First-principles data

Rh(MeCp) adsorbed on Rh(111)
functional: rev-vdW-DF2
remark: this method missed its lab check
ΔEf (vs. Rh(s), CH4(g), H2(g)): 5.42 eV

gaseous SbCl2(OEt), name: dichloro(ethoxo)antimony
functional: ωB97X-D3(BJ)
antimony–chlorine distance (centre to ligand): 2.338 Å
Sb–O separation: 1.917 Å
Cl-Sb-Cl bond angle: 96 °
bond angle ∠(Cl–Sb–O): 98 °

reaction acac* + HI* → Hacac* + I* on Mo(110), Hacac: acetylacetone (enol), acac: acetylacetonate
functional: harmonic transition-state theory on RPBE//rev-vdW-DF2
log10 of the forward rate constant in s⁻¹ at 200 °C, per site at unit coverages: 10.4
log10 of the forward rate constant in s⁻¹ at 300 °C, per site at unit coverages: 10.7
log10 of the forward rate constant in s⁻¹ at 400 °C, per site at unit coverages: 10.9
log10 of the site-normalized backward rate constant in s⁻¹ at unit coverages, 300 °C: 2.9

a-TiO2 with a surface OH coverage of 4.1 per nm², reaction [C4H9O3P]H* + MoO2Cl2 → [C4H9O3P]MoO2Cl* + HCl at a full inhibitor layer of butylphosphonic acid (bound by BuPO3H2 + OH* → PC4H10O3* + H2O; 3.4 per nm²), supercell area 1.46 nm², p_gas = 10 Pa
functional: transition-state theory on ωB97M-V//r2SCAN+rVV10
remark: not checked against measurements; a chelated product may be lower; from a constrained structure, not a true saddle; one patch of a glass that a learned potential made; the products lie above the transition state; the separated products may be too high; with estimated vibrations
base-10 logarithm of the per-site net rate in s⁻¹ at 250 °C, assuming no competing reactions: -1.3
base-10 logarithm of the per-site net rate in s⁻¹ at 400 °C, assuming no competing reactions: -0.5
base-10 logarithm of the per-site net rate in s⁻¹ at 550 °C, assuming no competing reactions: -0.1

amorphous multicomponent oxide with In, Ga and Zn cations in a mole ratio of 2:3:1, O atom (bonded to 1 In and 2 Ga at 1.82 to 2.14 Å), pristine structure from quench run 2
functional: LAK on r2SCAN geometries
remark: such values missed their lab check; a learned potential made the glass
¹⁷O quadrupole coupling C_Q (eQV_zz/h): 3.07 MHz

Ni(CH2CHCH2)Cp adsorbed on Ni-terminated δ-Ni2Si(100) (axes b < a < c)
functional: optB88-vdW//rev-vdW-DF2
remark: the same calculation in rev-vdW-DF2 missed its lab check
formation energy (against Ni(CH2CHCH2)Cp(g)): -3.10 eV
ΔEf (vs. Ni(s), CH4(g), H2(g)): 6.70 eV

CH3CH2CH2_ads → CH3CHCH2_ads + H_ads on silicon-terminated Mo3Si(110)
functional: r2SCAN+rVV10//rev-vdW-DF2
remark: not checked against measurements
reaction energy relative to isolated adsorbed species, without coadsorbate interactions: 0.78 eV

isolated neutral Sb–I diatomic system, lowest-lying state found, measured from the free-atom dissociation limit
functional: scalar-relativistic CCSD(T)
remark: not checked against measurements
interaction energy at a separation of 1.4 Å: 64.09 eV
interaction energy at a separation of 1.5 Å: 43.97 eV
interaction energy at a separation of 1.6 Å: 29.88 eV
interaction energy at a separation of 1.8 Å: 12.80 eV
interaction energy at a separation of 2 Å: 4.303 eV
interaction energy at a separation of 2.2 Å: 0.258 eV

amorphous multicomponent oxide with In, Ga and Zn cations in a mole ratio of 2:2:1, In atom (bonded to 6 O at 2.08 to 2.26 Å), pristine structure from quench run 2
functional: r2SCAN with semicore states
remark: such values missed their lab check, which had only other elements; a learned potential made the glass
QCC C_Q for In-115: -261 MHz

amorphous multicomponent oxide with In, Ga and Zn cations in a mole ratio of 3:1:1, O atom (bonded to 3 In and 1 Zn; 3.53 Å from the defect) at an O vacancy holding one H (charge +1; as H on metal; the missing O was bonded to 3 In and 1 Ga; nearest metals Ga at 2.0 Å, In at 2.3 Å, In at 2.4 Å, In at 2.5 Å and In at 2.9 Å)
functional: LAK on r2SCAN geometries
remark: such values missed their lab check; a learned potential made the glass
¹⁷O quadrupole coupling C_Q (eQV_zz/h): 2.13 MHz

Ru_Ni in FM Ni(100) (site depth 3.4 Å)
functional: RPBE on rescaled rev-vdW-DF2 geometries
remark: the same calculation in rev-vdW-DF2 missed its lab check on pure metals
incorporation energy of Ru in place of Ni with respect to crystalline Ru and ferromagnetic crystalline Ni: 0.47 eV
solute segregation energy (zero at the corresponding site 5.2 Å deep, negative where this site is more stable): 0.04 eV

hydroxyl-covered (0001) face of alpha-Al2O3 with 15.3 bridged OH groups/nm², band of the O-H stretch of OH bonded to two Al (the higher in wavenumber of 2 such; one mode per cell) at the reacting site before the step O-H* + SiH3(NSi2H6) → O-SiH3* + disilazane, lateral cell size 1.4 nm²
functional: rev-vdW-DF2
remark: such values missed their lab check in r2SCAN+rVV10
harmonic frequency: 3732 cm⁻¹